First-principles data

An H atom (of a hydroxyl; nearest O at 0.971 and 2.42 Å; its O has In at 2.15 Å (which has 6 O), In at 2.19 Å (6 O), In at 2.37 Å (5 O)) at interstitial H (charge +1; as a hydroxyl; nearest metals In at 2.6 Å, In at 2.6 Å, In at 2.7 Å, In at 2.8 Å and Zn at 3.5 Å) in amorphous 5:1:6 indium-gallium-zinc oxide was studied in HSE06 on r2SCAN geometries (remark: such values missed their lab check, which had only other elements; a learned potential made the glass; includes a lasting rearrangement of the glass), where its NQCC C_Q for ²H equals 0.287 MHz and its η_Q equals 0.01.